First-principles data

compound, space group, functional, remark, magnetic moment [μB per atom], experiment
CaNi2O6Pr, "P21/m, no. 11", r2SCAN, 4f moments left out, 0.10, -
AlGaTe4Zn, "I-4, no. 82", r2SCAN, -, 0.00, -
ferric oxide (Fe2O3), "Ia-3, no. 206", r2SCAN, -, 0.00, "Fe2O3 (γ (spinel structure), Fd-3m): saturation moment per atom 0.472 μB (1.3 to 4.2 K, ballistic magnetisation)"
Co3Ga, "P63/mmc, no. 194", r2SCAN, -, 1.25, -
lithium aluminate (LiAlO2), "I-42d, no. 122", r2SCAN, -, 0.00, -
3R-copper aluminum oxide, -, r2SCAN, -, 0.00, -
wurtzite beryllium selenide, -, r2SCAN, -, 0.00, -
Cl2Hf3Nd2O8, "Pbcn, no. 60", r²SCAN+rVV10, 4f moments left out, 0.00, -
Ag2O12SrV4, "P4/nbm, no. 125", HSE06, -, 0.00, -
rock-salt cerium nitride, -, LDA, -, 0.00, -
B2Fe3Hf, "P6/mmm, no. 191", r2SCAN, the magnetic order is undecided, 0.71, -
Fe4O12P3, "Cc, no. 9", r²SCAN+U, -, 0.00, -
Mn3B2, P4/mbm, r2SCAN, -, 1.12, -
CrCs2F6, "I4/mmm, no. 139", r2SCAN, the magnetic order is undecided, 0.22, -
wurtsalt N2ZnZr, -, r²SCAN+rVV10, -, 0.00, -
NiPRh, "P4/nmm, no. 129", r2SCAN, -, 0.00, -
ordered Mg0.5Hg0.5Se, "Pmn21, no. 31", r²SCAN+rVV10, -, 0.00, -
CoHfSi, "Pnma, no. 62", r2SCAN, -, 0.27, -
Ca2O8Ti3, "C2/m, no. 12", r2SCAN, -, 0.00, -
CaO3Zn2, "Imm2, no. 44", r2SCAN, -, 0.00, -
BiCuSr, "P63/mmc, no. 194", r2SCAN, -, 0.00, -
As2Rb2Se6Sn, "P-3, no. 147", r²SCAN+rVV10, -, 0.00, -
Fe14GaSi, "P4/mmm, no. 123", r2SCAN, -, 2.31, -
MnP-type platinum monogermanide, -, r2SCAN, -, 0.00, -